Computed values

## Pt(111) with 3.7×10¹⁴ cm⁻² F adsorbed on the terrace, etch step *PtF2 + *F → PtF3(g) (the Pt is an adatom, and takes F from the terrace), simulation cell with a 1.07 nm² cross-section parallel to the surface
r²SCAN+rVV10 results
remark: its electronic state is in doubt
Pt-F distance at the transition state (a bond that the reaction forms): 2.19 Å
lower bound on the transition state's imaginary frequency: 198 cm-1